formula; symmetry; system; functional; result
Na2CN2; C2/m; (100) surface, 9.5 Å film; SOGGA; calculated band-gap energy 2.32 eV
(001)-oriented F4 Zr1 surface; P2_1/c, No. 14; 15.3 Å film; vdW-DF3-opt1; CBM depth below vacuum 5.19 eV
Ba5Sr4Ca4; P-1; neutral Ca vacancy (site 1 of 2), 26-atom cell; DFT-r2SCAN; density of states N(E) averaged over approximately EF ± 0.4 eV 1.400 states/eV per atom
(010)-oriented Ga2 Ge1 Sr2 surface; C2/m, No. 12; 4.2 Å film; PET-MAD-S 1.6 (machine-learned potential); specific surface energy 0.73 J/m^2